cubic FeCo3 in Pm-3m, #221 by GGA-PBEsol => mass density 9.141 g/cm^3, average nearest-neighbor distance 2.463 angstrom, cell length a 3.483 angstrom, average nearest-neighbor distance at the 12-coordinate Co site 2.463 angstrom
TlNaBa2I6 in P4/mmm by GGA-PBEsol => mass density 3.628 g/cm^3, average nearest-neighbor distance 3.569 angstrom, cell length a 6.611 angstrom, cell parameter along the c axis 13.23 angstrom, average nearest-neighbor distance at the 6-coordinate Ba site 3.308 angstrom
Sc3GaO6 in R-3 by LDA => mass density 4.616 g/cm^3, average nearest-neighbor distance 1.994 angstrom, cell length a 5.202 angstrom, cell parameter along the c axis 27.69 angstrom
rhombohedral ZrC (zirconium carbide) in R3m, #160 by GGA-PBE => mass density 5.250 g/cm^3, average nearest-neighbor distance 2.188 angstrom, cell length a 3.671 angstrom, cell parameter along the c axis 41.97 angstrom, average nearest-neighbor distance at the 4-coordinate Zr site 2.202 angstrom [lab value: ZrC (Fm-3m): density 6730 kg/m³, or 6.73 g/cm³]
tetragonal V2S5 (vanadium pentasulfide) in I4/mmm, #139 by GGA-PBEsol => mass density 2.198 g/cm^3, average nearest-neighbor distance 2.179 angstrom, cell length a 6.054 angstrom, cell parameter along the c axis 10.81 angstrom, average nearest-neighbor distance at the 2-coordinate S site 2.198 angstrom [lab value: V2S5 (phase not stated): density 3 g/cm³ (specific gravity)]
B2 ZrRu in Pm-3m, #221 by GGA-PBE (remark: doubtful) => mass density 9.113 g/cm^3
cubic LiBaH3 (lithium barium hydride) in Pm-3m, #221 by GGA-PBEsol => mass density 4.016 g/cm^3, average nearest-neighbor distance 2.130 angstrom, cell length a 3.934 angstrom, average nearest-neighbor distance at the 2-coordinate H site 1.967 angstrom [lab value: density 3.756 g/cm³ (perovskite, X-ray powder diffraction), a = 4.023 Å (inverse cubic perovskite, 298 K, XRD)]
hexagonal WPb2 in P6422, #181 by GGA-PBE => mass density 14.54 g/cm^3, average nearest-neighbor distance 2.994 angstrom, cell length a 5.570 angstrom, cell parameter along the c axis 7.627 angstrom, average nearest-neighbor distance at the 10-coordinate Pb site 3.136 angstrom